Calculated properties

With transition-state theory on rev-vdW-DF2//r2SCAN+rVV10, we obtain for the reaction Hthd → thd* + H* (by O-H scission; Hthd = 2,2,6,6-tetramethyl-3,5-heptanedione (enol)) on clean molybdenum (110) surface (A = 1.54 nm², P = 10 Pa) (remark: this method missed its lab check on sticking probabilities) a log10(r_net / s⁻¹) per site at 150 °C, competing reactions neglected of 4.3, a log10(r_net / s⁻¹) per site at 250 °C, competing reactions neglected of 4.2, a log10(r_net / s⁻¹) per site at 350 °C, competing reactions neglected of 4.2 and a log10(r_net / s⁻¹) per site at 450 °C, competing reactions neglected of 4.2.